Calculated properties

Crystal  Case  Functional  Remark  Ga 1s BE shift (initial state only) vs. mean Ga BE of the defect-free film [eV]  Initial-state Ga 1s core-level shift (CLS) from the same atom's binding energy in the pristine structure [eV]
low-density amorphous InGaZnO4 (4.75 g/cm³)  Ga atom (bonded to 4 O; 2.95 Å from the defect) at interstitial H (charge -1; as a hydroxyl; nearest metals Ga at 2.4 Å, Zn at 2.7 Å, In at 2.7 Å, In at 2.9 Å and Ga at 2.9 Å)  DFT-r2SCAN  not checked against measurements; a learned potential made the glass; it may ionize in a larger cell; metals trap two of the electrons, and in HSE06 such forms are almost never as stable as charge +1; without the cell's charged background, about 0.2 eV higher per unit of positive charge; with the core hole its sign may differ  -0.04  -0.19